r2SCAN and r2SCAN+rVV10 gives PtP2S6 (C2) a low-frequency dielectric constant of 9. r2SCAN and HSE06 predicts that iridium tetrafluoride (IrF4) (Fdd2) has a low-frequency dielectric constant of 4. r2SCAN gives LiMg4Os2H13 (P6_3/mmc) a low-frequency dielectric constant of 16. r2SCAN gives Ag2In2GeS6 (Cc) a low-frequency dielectric constant of 10. r2SCAN gives Sr2(CN2)F2 (P-3m1) a low-frequency dielectric constant of 7. r2SCAN predicts that La6MoO12 (R-3) has a low-frequency dielectric constant of 32. r2SCAN and r2SCAN+rVV10 gives zinc phosphorus triselenide (Zn2P2Se6) (R-3) a low-frequency dielectric constant of 16. r2SCAN predicts that CsSmO2 (P6_3/mmc) has a low-frequency dielectric constant of 18. r2SCAN+rVV10 and PBEsol gives TlGdTe2 (R-3m) a low-frequency dielectric constant of 22. r2SCAN predicts that Sr2NH (R-3m) has a low-frequency dielectric constant of 18. r2SCAN predicts that La3YO6 (Ia-3) has a low-frequency dielectric constant of 16. r2SCAN and HSE06 predicts that Ca3CuIrO6 (C2/c) has a low-frequency dielectric constant of 14. r2SCAN and r2SCAN+rVV10 gives Cs3BAs2 (C2/c) a low-frequency dielectric constant of 8. r2SCAN predicts that LiSmO2 (P21/c) has a low-frequency dielectric constant of 18. PBEsol+U predicts that infinite-layer CaCuO2 has a low-frequency dielectric constant of 18. r2SCAN and r2SCAN+rVV10 predicts that zinc indium telluride (ZnIn2Te4) (I-42m) has a low-frequency dielectric constant of 12. r2SCAN gives LuBiO4 (P2/c) a low-frequency dielectric constant of 48. r2SCAN predicts that TlCuHfSe3 (Cmcm) has a low-frequency dielectric constant of 45. r2SCAN predicts that MgTiRhGa (F-43m) has a low-frequency dielectric constant of 38. r2SCAN predicts that Cu3NbTe2S2 (Cmm2) has a low-frequency dielectric constant of 8. r2SCAN+U and HSE06 predicts that MgNiGa4O8 (R3m) has a low-frequency dielectric constant of 10. r2SCAN+U and HSE06 gives Co(VO)2(PO4)2·4H2O (P-1) a low-frequency dielectric constant of 6. r2SCAN predicts that BaSr3Zr4O12 (Pm) has a low-frequency dielectric constant of 40. r2SCAN gives MgTeO3 (Pnma) a low-frequency dielectric constant of 15.